First-principles data

crystal  case  functional  remark  result
cubic TaN(100) + 10.4 Cl/nm² (adsorbed on the bare surface)  reaction 1/2 Cl2(g) → Cl(surface), 0.77 nm² supercell  rev-vdW-DF2//r2SCAN+rVV10  not checked against measurements; a rebuilt layer, which a real surface needn't reach; r2SCAN+rVV10's magnetism here may be an artefact; the slab may be too thin; the starting surface has a lower form  integral reaction energy at this coverage, averaged from zero coverage -2.34 eV; mean energy change of the reaction on going from 7.8 nm⁻² to this coverage -1.77 eV
initially clean α-Al$_2$O$_3$(0001) slab in which 2.9 oxygen atoms per nm² have each been exchanged for 2 F  reaction O(surface) + 2 HF(g) → 2 F(surface) + H2O(g), 1.37 nm² supercell  HSE06//r2SCAN+rVV10  not checked against measurements  integral reaction energy at this coverage, averaged from zero coverage -2.72 eV; mean energy change of the reaction on going from 0.7 nm⁻² to this coverage -2.81 eV
Si(100)-(2×1), with one H on each dimer atom, after replacing 6.8 H per nm² by I  reaction H(surface) + HI(g) → I(surface) + H2(g), 1.18 nm² cell  rev-vdW-DF2//r2SCAN+rVV10  r2SCAN+rVV10 missed its lab check on metals  integral reaction energy at this coverage, averaged from zero coverage -0.79 eV; mean energy change of the reaction on going from 5.1 nm⁻² to this coverage -0.51 eV
initially bare TiN(100), after adsorbing 8.4 H per nm²  reaction H(g) → H(surface), 0.71 nm² cell  r2SCAN+rVV10  not checked against measurements; a rebuilt layer, which a real surface needn't reach  integral reaction energy at this coverage, averaged from zero coverage -2.31 eV
hydroxylated bixbyite Y$_2$O$_3$(111) surface bearing 3.1 bridging OH/nm², after 1.0 OH/nm² were substituted by Cl  reaction OH(surface) + HCl(g) → Cl(surface) + H2O(g), 1.94 nm² supercell  RPA@PBEsol//r2SCAN+rVV10  not checked against measurements  integral reaction energy at this coverage, averaged from zero coverage -1.04 eV
S-substituted monoclinic HfO$_2$($\bar{1}$11) (6.9 O/nm² replaced, initially bare surface)  reaction O(surface) + H2S(g) → S(surface) + H2O(g), 1.31 nm² supercell  RPA@PBEsol//r2SCAN+rVV10  not checked against measurements; a rebuilt layer, which a real surface needn't reach  integral reaction energy at this coverage, averaged from zero coverage 0.29 eV
initially clean α-MoO$_3$(010) slab in which 5.4 oxygen atoms per nm² have each been exchanged for 2 F  reaction O(surface) + 2 HF(g) → 2 F(surface) + H2O(g), 1.29 nm² supercell  HSE06//r2SCAN+rVV10  not checked against measurements; a rebuilt layer, which a real surface needn't reach; the slab may be too thin  integral reaction energy at this coverage, averaged from zero coverage -0.33 eV; mean energy change of the reaction on going from 3.1 nm⁻² to this coverage -0.37 eV
rearranged hydroxylated (OH-terminated) hexagonal La$_2$O$_3$(0001) surface at an adsorbed HF coverage of 1.7 nm⁻²  reaction HF(g) → HF(surface, split or whole), 1.20 nm² supercell  HSE06//r2SCAN+rVV10  not checked against measurements; a rebuilt layer, which a real surface needn't reach  integral reaction energy at this coverage, averaged from zero coverage -1.75 eV; mean energy change of the reaction on going from 0.8 nm⁻² to this coverage -1.64 eV
Mo(100) slab, initially bare, with F surface coverage of 10.1 atoms per square nanometre  reaction F(g) → F(surface), 0.79 nm² supercell  rev-vdW-DF2//r2SCAN+rVV10  r2SCAN+rVV10 missed its lab check; r2SCAN+rVV10's magnetism here may be an artefact  integral reaction energy at this coverage, averaged from zero coverage -5.46 eV
Al(111) slab, initially bare, with F surface coverage of 1.2 atoms per square nanometre  reaction 1/2 F2(g) → F(surface), 0.83 nm² supercell  RPBE//r2SCAN+rVV10  r2SCAN+rVV10 missed its lab check  integral reaction energy at this coverage, averaged from zero coverage -3.84 eV
initially bare Cu(111), after adsorbing 1.5 F per nm²  reaction HF(g) → F(surface) + 1/2 H2(g), 0.66 nm² cell  RPBE//r2SCAN+rVV10  r2SCAN+rVV10 missed its lab check  integral reaction energy at this coverage, averaged from zero coverage 0.27 eV
Pt(110) slab, initially bare, with Cl surface coverage of 2.3 atoms per square nanometre  reaction 1/2 Cl2(g) → Cl(surface), 0.87 nm² supercell  RPBE//r2SCAN+rVV10  r2SCAN+rVV10 missed its lab check; its electronic state is in doubt; r2SCAN+rVV10's magnetism here may be an artefact  integral reaction energy at this coverage, averaged from zero coverage -1.59 eV; mean energy change of the reaction on going from 1.1 nm⁻² to this coverage -1.59 eV
β-Si$_3$N$_4$(10$\bar{1}$0) with 0.8 HCl/nm² adsorbed on the bare surface  reaction HCl(g) → HCl(surface, split or whole), 1.32 nm² supercell  rev-vdW-DF2//r2SCAN+rVV10  not checked against measurements; a rebuilt layer, which a real surface needn't reach  integral reaction energy at this coverage, averaged from zero coverage -3.98 eV
hydroxylated (0001) surface of α-quartz SiO$_2$, initially with 9.7 geminal silanol groups nm⁻², after adsorbing 0.7 HCl nm⁻²  reaction HCl(g) → HCl(surface, split or whole), 1.44 nm² supercell  rev-vdW-DF2//r2SCAN+rVV10  not checked against measurements  integral reaction energy at this coverage, averaged from zero coverage -0.29 eV
AlN(10-10), with one F on each top Al and one H on each top N, after adsorbing 6.5 HF per nm²  reaction HF(g) → HF(surface, split or whole), 0.93 nm² supercell  HSE06//r2SCAN+rVV10  not checked against measurements; a rebuilt layer, which a real surface needn't reach  integral reaction energy at this coverage, averaged from zero coverage -1.07 eV; mean energy change of the reaction on going from 4.3 nm⁻² to this coverage -1.33 eV
fluorine-modified amorphous InGaZnO$_4$ (bare starting surface, 0.9 substitutions/nm², each replacing one O with 2 F)  reaction O(surface) + F2(g) → 2 F(surface) + 1/2 O2(g), 1.16 nm² supercell  r2SCAN+rVV10  not checked against measurements; one patch of a glass that a learned potential made  integral reaction energy at this coverage, averaged from zero coverage -5.33 eV
hydroxylated bixbyite In$_2$O$_3$(111) surface bearing 3.4 bridging OH/nm², after 0.6 OH/nm² were substituted by F  reaction OH(surface) + 1/2 F2(g) → F(surface) + 1/2 O2(g) + 1/2 H2(g), 1.78 nm² supercell  rev-vdW-DF2//r2SCAN+rVV10  not checked against measurements  integral reaction energy at this coverage, averaged from zero coverage -0.67 eV
Ni(111) slab, initially bare, with H surface coverage of 9.6 atoms per square nanometre  reaction H(g) → H(surface), 0.62 nm² supercell  rev-vdW-DF2//r2SCAN+rVV10  r2SCAN+rVV10 missed its lab check; its electronic state is in doubt  integral reaction energy at this coverage, averaged from zero coverage -2.99 eV
anatase TiO$_2$(101) following replacement of oxygen by bromine on the bare surface, 5.2 O/nm² removed and 2 Br added per O  reaction O(surface) + 2 HBr(g) → 2 Br(surface) + H2O(g), 1.16 nm² supercell  HSE06//r2SCAN+rVV10  not checked against measurements; a rebuilt layer, which a real surface needn't reach  integral reaction energy at this coverage, averaged from zero coverage -0.14 eV; mean energy change of the reaction on going from 3.4 nm⁻² to this coverage 0.59 eV
hydroxylated β-Ga2O3(010), with 5.8 terminal OH and 5.8 bridging OH per nm², after adsorbing 0.7 HCl per nm²  reaction HCl(g) → HCl(surface, split or whole), 1.37 nm² cell  rev-vdW-DF2//r2SCAN+rVV10  not checked against measurements  integral reaction energy at this coverage, averaged from zero coverage -1.38 eV
initially bare CoSi2(111), ending in a Si-Co-Si trilayer, after adsorbing 3.6 F per nm²  reaction F(g) → F(surface), 1.10 nm² supercell  r2SCAN+rVV10  not checked against measurements  integral reaction energy at this coverage, averaged from zero coverage -5.00 eV
initially bare InP(110), after adsorbing 4.1 HCl per nm²  reaction HCl(g) → HCl(surface, split or whole), 1.47 nm² cell  HSE06//r2SCAN+rVV10  r2SCAN+rVV10 missed its lab check on metals  integral reaction energy at this coverage, averaged from zero coverage -1.47 eV; mean energy change of the reaction on going from 2.0 nm⁻² to this coverage -1.52 eV
MgO(100) slab with 2.8 HCl per nm² adsorbed on its originally bare surface  reaction HCl(g) → HCl(surface, split or whole), 1.41 nm² supercell  rev-vdW-DF2//r2SCAN+rVV10  not checked against measurements; a rebuilt layer, which a real surface needn't reach  integral reaction energy at this coverage, averaged from zero coverage -1.23 eV; mean energy change of the reaction on going from 0.7 nm⁻² to this coverage -1.26 eV
4H-SiC(0001), with one H on each top Si atom, after replacing 6.1 H per nm² by F  reaction H(surface) + 1/2 F2(g) → F(surface) + 1/2 H2(g), 0.98 nm² supercell  rev-vdW-DF2//r2SCAN+rVV10  r2SCAN+rVV10 missed its lab check on metals; on the hexagonally stacked one of this polytype's two terraces  integral reaction energy at this coverage, averaged from zero coverage -3.97 eV
initially bare NiAl(110), after adsorbing 4.3 N per nm²  reaction NH3(g) → N(surface) + 3/2 H2(g), 0.92 nm² cell  r2SCAN+rVV10  this method missed its lab check; a rebuilt layer, which a real surface needn't reach  integral reaction energy at this coverage, averaged from zero coverage 0.67 eV
Ru(0001) slab, initially bare, with S surface coverage of 4.0 atoms per square nanometre  reaction 1/2 S2(g) → S(surface), 0.76 nm² supercell  r2SCAN+rVV10  this method missed its lab check  integral reaction energy at this coverage, averaged from zero coverage -3.67 eV; mean energy change of the reaction on going from 1.3 nm⁻² to this coverage -3.65 eV